transition-state theory on rev-vdW-DF2//r2SCAN+rVV10 gives the reaction HfCl4 → HfCl3* + Cl* at a full inhibitor layer of (dimethylamino)trimethylsilane (bound by SiMe3(NMe2) → SiC5H14N* + ½ H2; 2.2 per nm²), less one molecule per cell, on bare ruthenium(10-10) (0.92 nm² cell, gas at 10 Pa) (remark: not checked against measurements; its electronic state is in doubt; r2SCAN+rVV10's magnetism here may be an artefact; with estimated vibrations) a Arrhenius activation energy of the reaction from the adsorbed state (250 °C) of 0.25 eV, a log10 of the rate constant of the reaction from the adsorbed state in s⁻¹ (250 °C) of 10.7, a log10 of the reverse rate constant in s⁻¹ (250 °C) of 10.0 and a log10 of the forward rate per site in s⁻¹, ignoring the reverse reaction (250 °C) of 4.1.

HSE06-D3(BJ)//r2SCAN+rVV10 gives the reaction [C6H6N]* + InMe3 → Me* + [C6H6N]InMe2 (InMe3 = trimethylindium) at a full inhibitor layer of aniline (bound by aniline + OH* → C6H6N* + H2O; 4.2 per nm²) on OH-terminated amorphous HfO$_2$ (6.7 OH nm⁻²) (1.19 nm² cell) (remark: not checked against measurements; one patch of a glass that a learned potential made) a transition-state energy (relative to the separated reactants) of 1.17 eV, an activation barrier (from the adsorbed state) of 1.85 eV, a reaction energy (from the separated reactants to the adsorbed products) of -0.23 eV and a reaction energy (from the separated reactants to the separated products) of 0.89 eV.